Task: estimate the r2SCAN+U result for NaCe(CO₃)₂ (Pmc2₁, no. 26).
Answer: mean Bader basin volume (Na) 8.0 Å³, mean Bader basin volume (Ce) 17.0 Å³, mean Bader basin volume (C) 3.3 Å³ and mean Bader basin volume (O) 14.3 Å³

Task: estimate the r2SCAN+rVV10 result for Ba₂YAg₅Se₆ (C2/m, no. 12).
Answer: bulk modulus 54 GPa

Task: estimate the r2SCAN meta-GGA result for Ni₁₂Al₃Si (P4/mmm, no. 123).
Answer: mean Bader basin volume (Ni) 12.3 Å³, mean Bader basin volume (Al) 5.0 Å³ and mean Bader basin volume (Si) 10.7 Å³

Q: What does r2SCAN meta-GGA give for Gd₂MgGe₂ (P4/mbm, no. 127)?
A: The electrons per atom (filled shells, Gd 5d) is 2.3, the band centre from the Fermi level (filled shells, Gd 5d) is -2.12 eV, the electrons per atom (filled shells, Gd 4f) is 7.0, the band centre from the Fermi level (filled shells, Gd 4f) is -5.38 eV, the electrons per atom (filled shells, Ge 4s) is 1.4 and the band centre from the Fermi level (filled shells, Ge 4s) is -8.65 eV.